Computed values

## rhodium germanide (Rh3Ge2) in P-3m1, (10-11) face
DFT (r2SCAN) results
workfunction: 4.74 eV

## TiCo2Cu in Fm-3m
DFT (r2SCAN) results
largest site-resolved magnetic moment: 1.45 μ_B
net magnetization: 0.00 T
magnitude of the spin polarization at the Fermi level: 0.00 %

## calcium yttrium nitride (CaY4N4) in R3m
DFT (r2SCAN) results
bulk modulus B0: 103 GPa

## Mn-Ru-Al compound MnRuAl2 in Fm-3m
DFT (r2SCAN) results
remark: the magnetic order is undecided
net magnetic moment μ: 0.84 μB/atom

## iridium indium tin boride (Ir6In2SnB3) in P-62m, without spin polarization
DFT (r2SCAN) results
average volume per atom: 15.0 Å3/atom

## Ir-Zn compound Ir4Zn in I4/m
DFT (r2SCAN) results
net magnetic moment μ: 0.00 μB/atom

## LiTl3Ag2Mg2Hg2S10(401) surface in C222
DFT (r2SCAN) results
surface energy σ: 0.44 J m⁻²

## potassium copper hafnium sulfide (KCuHfS3) in Cmcm
r2SCAN+rVV10 results
mass per unit volume: 5.01 g/cm³
E_compound − E_competing phases: -91 meV per atom
cohesive energy of the solid: 4.98 eV per atom

## orthorhombic LuFeO3 in Pnma, (001) surface
r2SCAN+U results
surface energy σ: 1.55 J m⁻²

## gallium aluminum rhenium nitride (Ga12Al11ReN24) in R3
DFT (r2SCAN) results
formation energy from the elements: -0.98 eV per atom

## Cr3N4 in P-6m2, (20-21) surface
DFT (r2SCAN) results
surface energy σ: 1.91 J m⁻²

## Cs2WO(O2)F4 in Cmc21
hybrid DFT (HSE06) results
calculated lowest direct bandgap: 4.94 eV
calculated band gap including spin-orbit coupling: 4.89 eV

## CuInGaO4 in P2/m
hybrid DFT (HSE06) results
calculated lowest direct bandgap: 2.42 eV
calculated band gap including spin-orbit coupling: 2.41 eV
mass per unit volume: 6.44 g/cm³
E_compound − E_competing phases: 16 meV per atom

## calcium copper oxide (Ca7Cu17O24) in Pmm2
r2SCAN+U results
mass per unit volume: 5.14 g/cm³
E_compound − E_competing phases: 39 meV per atom

## zirconium ruthenium telluride (ZrRuTe) in Pnma, (013) face
DFT (r2SCAN) results
surface energy σ: 1.10 J m⁻²

## thallium magnesium sulfide (Tl2MgS2) in C2/c, without spin polarization
r2SCAN+rVV10 results
formation energy from the elements: -0.84 eV per atom

## manganese zinc antimonide (MnZnSb) in P21/m
DFT (r2SCAN) results
average volume per atom: 18.9 Å3/atom

## Re-Os-Pt-Ag compound ReOsPt2Ag2 in P2/m
DFT (r2SCAN) results
net magnetic moment μ: 0.00 μB/atom

## α-Fe6Ga5(20-1) surface
DFT (r2SCAN) results
surface energy σ: 1.69 J m⁻²

## CsLiTi2Ir11Sb2 in P4/mmm
DFT (r2SCAN) results
bulk modulus B0: 104 GPa

## rubidium gadolinium oxide (RbGdO2) in R-3m
DFT (r2SCAN) results
mass per unit volume: 6.44 g/cm³
E_compound − E_competing phases: -113 meV per atom
cohesive energy of the solid: 5.48 eV per atom

## RbTaW4S10 in Amm2
hybrid DFT (HSE06) results
calculated energy gap: 2.19 eV

## hafnium titanium silicide (Hf18Ti19Si17) in R3m
DFT (r2SCAN) results
mass per unit volume: 8.20 g/cm³
E_compound − E_competing phases: 24 meV per atom
cohesive energy of the solid: 5.97 eV per atom
density of states at the Fermi level: 0.53 per eV per atom

## rock salt GeS in Fm-3m
r2SCAN+D4 results
formation energy from the elements: -0.17 eV per atom
measured: GeS (Pnma): formation enthalpy = -69 kJ/mol, or -0.358 eV/atom (298 K)